First-principles data

SG4 predicts that AgSbSe (#12) has a volume of 23.7 Å3/atom.
HSE06 hybrid DFT gives ZrSi5C4Ge2 (#156) a calculated energy band gap of 0.00 eV.
PET-MAD-S 1.6 (machine-learned potential) predicts that CsRbLi4Cl6 (C2/m) has a volume of 23.7 Å3/atom.
r2SCAN+D3(BJ)-ATM predicts that SrV2PdO8 (#147) has a hole effective mass (harmonic mean over directions) of 3.135 m_e.
SCAN+rVV10 predicts that BaMgAu2V2O8 (#147) has a volume of 13.5 Å3/atom.
AM05 predicts that ordered Sc0.5Al0.5N (#59) (ε_[100] = +1.5%, uniaxial) has a strain energy of 3.189 meV/atom and a uniaxial tensile stress (negative in compression) of 6.729 GPa.
HISS gives HfPtCuIn (#216) a calculated energy band gap of 0.00 eV.
DFT-LDA gives Sr2GeS4 (P21/m) an enthalpy of formation of -1.62 eV/atom.
GGA-PBEsol predicts that Y5In (#123) has a volume of 29.3 Å3/atom.
GGA-PBEsol predicts that Pb6S2TeSe3 (#8) has a volume of 28.2 Å3/atom.
HISS gives Pt3Pd2Cu (P-3m1) a near-Fermi-level density of states (DOS, window half-width ≈ 0.2 eV) of 0.822 states/eV per atom.
SOGGA11-X gives α-quartz SiO2 (P3221) (+1% uniaxial strain along [0001]) a calculated energy band gap of 9.60 eV. In the lab, unstrained SiO2 (quartz, P3121) shows a band gap of 9.0 eV (approximate).
SCAN+rVV10 gives ZrMoSe2Te2 (P3m1) a near-Fermi-level density of states (DOS, window half-width ≈ 0.2 eV) of 0.319 states/eV per atom.
MACE-MPA-0 (machine-learned potential) predicts that Ti3O (R-3c) has an enthalpy of formation of -1.45 eV/atom.
GGA-PBEsol predicts that YRu2P2 (#139) has a near-Fermi-level density of states (DOS, window half-width ≈ 0.2 eV) of 0.376 states/eV per atom.
M08-SO predicts that LiRuCl6 (#2) has a calculated energy band gap of 4.44 eV.
TM predicts that GaAl3N3P (Cm) has a calculated energy band gap of 0.00 eV.
HISS predicts that LiNbO2 (P63/mmc) (+1% biaxial strain in the (10-10) plane) has a calculated energy band gap of 2.63 eV.
DD-r2SCANH gives ScAs3S6 (#160) a calculated energy band gap of 1.34 eV.
DFT-LDA gives Ti5S4 (#87) (remark: doubtful: it includes the strain energy of another functional's geometry) an enthalpy of formation of -1.53 eV/atom.
TASK predicts that K2H6GeO6 (#148) (lattice fixed to that of K2H6PbO6) has a calculated min. direct gap of 6.580 eV.
GGA-PBEsol predicts that ordered Cd0.8Hg0.2Te (#160) has an enthalpy of formation of -0.33 eV/atom.
GGA-PBEsol gives Sc2ZnGeN4 (#82) a volume of 12.7 Å3/atom.
HSE06+D3(BJ) predicts that TaO2 (#164) has a lowest ω_opt(Γ) (< 0 if imaginary) of 353.4 cm⁻¹.